DFT results

formula	case	theory	remark	result
HfCp(NMe2)3 adsorbed on dried amorphous SiO2, with strained, exposed Si and 1.4 free OH per nm²	associative (non-dissociative) adsorption at 0.69 nm⁻²	r²SCAN+rVV10	partly dissociated, with a bond stretched by over 18%; one small patch, and a learned potential made the glass; the surface is metastable, as it has a lower form	surface deformation energy 3.77 eV; E(adsorbate in adsorbed geometry) − E(relaxed free adsorbate) 2.93 eV; E_int between the deformed adsorbate and surface -10.25 eV; Ec^nl contribution to E_ads -0.81 eV
BF3 adsorbate on a free graphene layer	associative (non-dissociative) adsorption at 0.77 nm⁻²	r²SCAN+rVV10	-	surface deformation energy 0.00 eV; E(adsorbate in adsorbed geometry) − E(relaxed free adsorbate) 0.00 eV; E_int between the deformed adsorbate and surface -0.27 eV; Ec^nl contribution to E_ads -0.15 eV; ZPE change on adsorption 0.01 eV; maximum harmonic frequency of the adsorbate 1445 1/cm
N2 on chlorinated m-HfO2(-111) with 2.3 on-top and 6.9 bridge-bonded Cl per nm²	associative (non-dissociative) adsorption at 0.76 nm⁻²	r²SCAN+rVV10	-	surface deformation energy 0.00 eV; E(adsorbate in adsorbed geometry) − E(relaxed free adsorbate) 0.00 eV; E_int between the deformed adsorbate and surface -0.12 eV; Ec^nl contribution to E_ads -0.08 eV; ZPE change on adsorption 0.01 eV; maximum harmonic frequency of the adsorbate 2428 1/cm
RuCpEt(CO)2 adsorbed on W(110), with half a layer of O in threefold hollows (2×1)	associative (non-dissociative) adsorption at 0.88 nm⁻²	r²SCAN+rVV10	-	surface deformation energy 0.93 eV; E(adsorbate in adsorbed geometry) − E(relaxed free adsorbate) 3.01 eV; E_int between the deformed adsorbate and surface -5.50 eV; Ec^nl contribution to E_ads -1.07 eV
atomic F adsorbed on bare hexagonal La2O3(0001)	θ = 0.83 nm⁻²	r²SCAN+rVV10	-	surface deformation energy 2.16 eV; E_int between the deformed adsorbate and surface -5.15 eV; Ec^nl contribution to E_ads -0.06 eV; ZPE change on adsorption 0.04 eV; maximum harmonic frequency of the adsorbate 286 1/cm
SiHMe3 adsorbed on Si(100)-(2×1), with one NH2 and one H on each dimer, and every NH2 on the same side of the row	associative (non-dissociative) adsorption at 0.85 nm⁻²	r²SCAN+rVV10	-	surface deformation energy 0.01 eV; E(adsorbate in adsorbed geometry) − E(relaxed free adsorbate) 0.01 eV; E_int between the deformed adsorbate and surface -0.40 eV; Ec^nl contribution to E_ads -0.25 eV
H2S on hydroxylated anatase TiO2(001) with 4.7 terminal OH per nm²	associative (non-dissociative) adsorption at 0.78 nm⁻²	r²SCAN+rVV10	the real surface's reconstruction is left out	surface deformation energy 0.04 eV; E(adsorbate in adsorbed geometry) − E(relaxed free adsorbate) 0.00 eV; E_int between the deformed adsorbate and surface -0.49 eV; Ec^nl contribution to E_ads -0.12 eV; ZPE change on adsorption 0.06 eV; maximum harmonic frequency of the adsorbate 2684 1/cm
HF adsorbed on GaN(10-10), with one NH2 on each top Ga and one H on each top N	coverage 1.01 per nm², intact	r²SCAN+rVV10	at best metastable, as a reacted form is lower in r2SCAN+rVV10	surface deformation energy 0.32 eV; E(adsorbate in adsorbed geometry) − E(relaxed free adsorbate) 0.30 eV; E_int between the deformed adsorbate and surface -1.27 eV; Ec^nl contribution to E_ads -0.08 eV; ZPE change on adsorption 0.05 eV; maximum harmonic frequency of the adsorbate 1969 1/cm